First-principles data

formula; space group; method; calculated band gap [eV]
MgBeHg4S6; Cm; DFT (r2SCAN); 1.07